Simulation summary

Crystal	Case	Theory	Remark	Thickness coupling coefficient kt² [%]
wurtzite AlN with Mg on 16.7% of the cation sites and Zr on 16.7% of the cation sites	(0001) film at +3% biaxial strain, one quasi-random Al32Mg8Zr8N48 cell	r²SCAN	the same calculation in r2SCAN+rVV10 missed its lab check	33.4